First-principles data

CuF$_{7}$TlZr (#63) was studied in r2SCAN+U, where its average volume of thallium atoms by Bader partitioning equals 29.7 Å³, its average volume of copper atoms by Bader partitioning equals 8.8 Å³, its average volume of zirconium atoms by Bader partitioning equals 9.5 Å³ and its average volume of fluorine atoms by Bader partitioning equals 14.2 Å³.
CdO$_{6}$Pa$_{2}$ (#71) was studied in r2SCAN shifted to the HSE06 gap, where its refractive index extrapolated to infinite wavelength equals 2.23, its high-frequency dielectric constant equals 4.96, its index of refraction n for 589 nm light equals 2.29, its optical anisotropy Δn in the long-wavelength limit equals 0.052, its Δn(589 nm) equals 0.058 and its Abbe number equals 26.
Within r2SCAN, BiPtZr$_{6}$ (#200) is found to have a density of states at the Fermi level of 0.56 per eV per atom.
C$_{15}$H$_{14}$N$_{2}$O$_{4}$ (#15) was studied in HSE06, where its calculated bandgap energy equals 4.67 eV.